Simulation summary

Within PBEsol on rescaled r2SCAN geometries, Cl trapped at a vacancy of Si in Pd2Si (P-62m) (the lowest of the inequivalent Si sites, Cl next to 9 Pd) (remark: not checked against measurements) is found to have a binding energy E_b between the vacancy and the Cl interstitial (zero-point vibrations omitted, positive if binding is favourable) of 2.79 eV and an E_b(Cl–vacancy) for interstitial Cl (positive = bound, incl. r²SCAN ZPE) of 2.79 eV.